Computed values

r2SCAN on HSE06 geometries run on baddeleyite-type HfO₂, N-vacancy pair (NO–VO), charge 0, spin 1/2, on the O site with 4 Hf at a mean 2.20 Å and the O site with 3 Hf at a mean 2.08 Å, about C1 symmetry, nucleus: Hf with 6 O at 2.03 to 2.23 Å, with the most spin finished: integrated spin magnetization in the atom's Voronoi volume = 0.287 electrons